Calculated properties

With GGA-PBEsol, we obtain for the trigonal ordered MgS<sub>0.5</sub>Te<sub>0.5</sub> (11-20) surface (P3m1, no. 156) (10.7 Å thick film) a surface energy of 0.34 J/m2.